Computed values

crystal & symmetry & case & functional & result \\
\hline
wurtzite zinc(II) sulfide & P6$_3$mc & -1.5% biaxial strain in the (0001) plane, other dimensions held & PET-OMat-S (machine-learned potential) & total energy per atom referenced to zero strain 4.966 meV/atom; mean in-plane normal stress in the tension-positive convention -2.617 GPa \\
tetragonal Ca$_4$Bi$_2$O & I4/mmm & -3% uniaxial strain along [001] & PBE+D3(BJ) & total energy per atom referenced to zero strain 6.367 meV/atom; axial stress under uniaxial loading (tensile positive) -2.679 GPa \\
α-magnesium antimonide & - & -3% biaxial strain in the (10-10) plane, other dimensions held & SevenNet-0+D3(BJ) (machine-learned potential) & total energy per atom referenced to zero strain 14.91 meV/atom; mean in-plane normal stress in the tension-positive convention -3.394 GPa \\
Ge5Si9 & R3m & +3% biaxial strain in the (10-10) plane, other dimensions held & MACE-MPA-0 (machine-learned potential) & total energy per atom referenced to zero strain 21.61 meV/atom; mean in-plane normal stress in the tension-positive convention 5.037 GPa \\
trigonal Hg$_2$SSe & P3m1 & -0.75% biaxial strain in the (0001) plane & PET-OMat-S (machine-learned potential) & total energy per atom referenced to zero strain 0.772 meV/atom; mean in-plane normal stress in the tension-positive convention -0.565 GPa \\
trigonal Al$_3$As$_2$Sb & P3m1 & -4.5% biaxial strain in the (11-20) plane & PET-OMat-S+D3(BJ) (machine-learned potential) & total energy per atom referenced to zero strain 41.47 meV/atom; mean in-plane normal stress in the tension-positive convention -5.864 GPa \\
rhombohedral Ge$_3$Si$_3$N$_8$ & R$\bar{3}$m & +2.4% uniaxial strain along [0001], other dimensions held & PET-OMAD-S (machine-learned potential) & total energy per atom referenced to zero strain 9.820 meV/atom; axial stress under uniaxial loading (tensile positive) 14.19 GPa \\
lanthanum zirconate pyrochlore & - & +3% uniaxial strain along [001] & PET-MAD-S 1.6 (machine-learned potential) & total energy per atom referenced to zero strain 7.987 meV/atom; axial stress under uniaxial loading (tensile positive) 6.041 GPa \\
orthorhombic Pb$_4$S$_2$SeTe & Cmmm & +2% uniaxial strain along [010] & DFT (PBEsol) & total energy per atom referenced to zero strain 4.316 meV/atom; axial stress under uniaxial loading (tensile positive) 2.378 GPa \\
monoclinic Ta$_2$W$_3$N$_5$ & Cm & +3% biaxial strain in the (010) plane & MACE-MPA-0 (machine-learned potential) & total energy per atom referenced to zero strain 33.05 meV/atom; mean in-plane normal stress in the tension-positive convention 16.29 GPa \\
trigonal Al$_3$NPAs & P3m1 & +1.5% uniaxial strain along [0001] & DFT (PBE) & total energy per atom referenced to zero strain 2.148 meV/atom; axial stress under uniaxial loading (tensile positive) 2.693 GPa \\
monoclinic GaAlO$_3$ & Cm & -1% uniaxial strain along [001] & PET-MAD-S 1.6 (machine-learned potential) & total energy per atom referenced to zero strain 0.946 meV/atom; axial stress under uniaxial loading (tensile positive) -2.935 GPa \\